DFT results

InAuPdSn [P3m1, No. 156] by r2SCAN meta-GGA => formation energy per atom -0.4 eV atom⁻¹
CdAs2O6 [P-31m], +1.5% uniaxial strain along [0001] by DFT (PBEsol) => E(ε) − E(0) 0.932 meV atom⁻¹, σ_uniaxial (tensile > 0) 2.096 GPa